DFT results

Task: estimate the r2SCAN+U result for B<sub>2</sub>CoO<sub>6</sub>Si in R-3.
Answer: energy separation between the spin-up and spin-down valence band maxima 0.18 eV and E<sub>CBM</sub>(opposite spin) − E<sub>CBM</sub> 2.26 eV

Q: What does r2SCAN+U give for CrF<sub>9</sub>Ti<sub>2</sub> in C2?
A: The energy separation between the spin-up and spin-down valence band maxima is 2.30 eV and the E<sub>CBM</sub>(opposite spin) − E<sub>CBM</sub> is 0.06 eV.

Q: What does r2SCAN give for F<sub>5</sub>K<sub>2</sub>Na<sub>2</sub> in C2/m?
A: The energy separation between the spin-up and spin-down valence band maxima is 0.03 eV and the E<sub>CBM</sub>(opposite spin) − E<sub>CBM</sub> is 5.75 eV.

Q: What does r2SCAN+rVV10 give for Br<sub>4</sub>Cs<sub>2</sub>I<sub>2</sub>Pa in C2/m?
A: The energy separation between the spin-up and spin-down valence band maxima is 1.91 eV and the E<sub>CBM</sub>(opposite spin) − E<sub>CBM</sub> is 0.49 eV.

Task: estimate the r2SCAN result for F<sub>6</sub>IrSr in Fm-3m.
Answer: energy separation between the spin-up and spin-down valence band maxima 0.26 eV and E<sub>CBM</sub>(opposite spin) − E<sub>CBM</sub> 2.67 eV

Q: What does r2SCAN+rVV10 give for Cs2CrSe2S in C2/c?
A: The energy separation between the spin-up and spin-down valence band maxima is 0.27 eV and the E<sub>CBM</sub>(opposite spin) − E<sub>CBM</sub> is 1.18 eV.

Q: What does r2SCAN+rVV10 give for C<sub>20</sub>H<sub>32</sub>MnN<sub>6</sub>O<sub>12</sub> in P-1?
A: The energy separation between the spin-up and spin-down valence band maxima is 1.78 eV and the E<sub>CBM</sub>(opposite spin) − E<sub>CBM</sub> is 0.02 eV.

Task: estimate the r2SCAN+U result for MnVAsO6 in P-31c.
Answer: energy separation between the spin-up and spin-down valence band maxima 1.46 eV and E<sub>CBM</sub>(opposite spin) − E<sub>CBM</sub> 0.20 eV

Task: estimate the r2SCAN result for IKO<sub>6</sub>Rh in P312.
Answer: energy separation between the spin-up and spin-down valence band maxima 0.22 eV and E<sub>CBM</sub>(opposite spin) − E<sub>CBM</sub> 1.80 eV

Task: estimate the r2SCAN result for Sr2EuV2O8 in R-3m.
Answer: energy separation between the spin-up and spin-down valence band maxima 3.85 eV and E<sub>CBM</sub>(opposite spin) − E<sub>CBM</sub> 0.15 eV

Q: What does r2SCAN+U+rVV10 give for Cl<sub>6</sub>CsIMn in C2?
A: The energy separation between the spin-up and spin-down valence band maxima is 0.05 eV and the E<sub>CBM</sub>(opposite spin) − E<sub>CBM</sub> is 1.92 eV.

Task: estimate the r2SCAN result for LaRhTiO6 in C2.
Answer: energy separation between the spin-up and spin-down valence band maxima 0.18 eV and E<sub>CBM</sub>(opposite spin) − E<sub>CBM</sub> 1.92 eV

Task: estimate the r2SCAN result for Ba<sub>2</sub>EuNbO<sub>6</sub> in C2/c.
Answer: energy separation between the spin-up and spin-down valence band maxima 0.72 eV and E<sub>CBM</sub>(opposite spin) − E<sub>CBM</sub> 2.44 eV

Q: What does r2SCAN give for La<sub>6</sub>O<sub>12</sub>Rh in R-3?
A: The energy separation between the spin-up and spin-down valence band maxima is 0.03 eV and the E<sub>CBM</sub>(opposite spin) − E<sub>CBM</sub> is 2.25 eV.

Task: estimate the r2SCAN+U result for CuNpF6 in P-1.
Answer: energy separation between the spin-up and spin-down valence band maxima 0.97 eV and E<sub>CBM</sub>(opposite spin) − E<sub>CBM</sub> 1.67 eV

Task: estimate the r2SCAN+U result for BaMnUO6 in P312.
Answer: energy separation between the spin-up and spin-down valence band maxima 0.07 eV and E<sub>CBM</sub>(opposite spin) − E<sub>CBM</sub> 0.12 eV